Computed values

[r2SCAN+SOC] Zr3Nb2CN4 (Cm), neutral V_Zr center (site 2 of 3), 30-site supercell: density of states within about 0.4 eV of the Fermi level = 0.277 states/eV per atom
[PBEsol] HfCdGa2 (C2/m): density of states within about 0.4 eV of the Fermi level = 0.318 states/eV per atom
[SOGGA11] Cu5In (P-62m), Cd substituting for In, 1 in 6: density of states within about 0.4 eV of the Fermi level = 0.273 states/eV per atom
[PBEsol] W3Ti5Si8 (Pmm2), neutral Ti vacancy (site 3 of 3), 32-atom cell: density of states within about 0.4 eV of the Fermi level = 0.561 states/eV per atom
[HSE03] HfRu3C (Pm-3m), B_C center, sublattice concentration 1/8: density of states within about 0.4 eV of the Fermi level = 0.233 states/eV per atom
[HSE06] Ta3TiV2C6 (P3m1): density of states within about 0.4 eV of the Fermi level = 0.323 states/eV per atom
[HSE06] TiNbRu6 (P4/mmm): density of states within about 0.4 eV of the Fermi level = 0.918 states/eV per atom
[PBEsol] Nb2Ni2GeSi (P4mm): density of states within about 0.4 eV of the Fermi level = 0.701 states/eV per atom
[LDA+SOC] TaW3S2Se6 (P-6m2), Sb_Se center (site 2 of 3), doped with 16.7% antimony: density of states within about 0.4 eV of the Fermi level = 0.362 states/eV per atom
[r2SCAN+SOC] NpRh2Ge2 (I4/mmm): density of states within about 0.4 eV of the Fermi level = 0.735 states/eV per atom, largest spin moment on one atom = 3.725 μB, largest orbital moment on one atom, in size = 1.593 μB
[PBEsol] D022 NbAl3, Sb_Al center (site 1 of 2), sublattice concentration 1/27: density of states within about 0.4 eV of the Fermi level = 0.257 states/eV per atom
[r2SCAN+D3(BJ)] ZrTiSe4 (P2/m), N substituting for Se (next to 2 Ti and 1 Zr), 1 in 16: density of states within about 0.4 eV of the Fermi level = 0.208 states/eV per atom